Computed values

Calculations on the (101) face of chalcopyrite cadmium tin phosphide with r2SCAN+rVV10 yield a surface energy per unit area of 0.82 J/m2.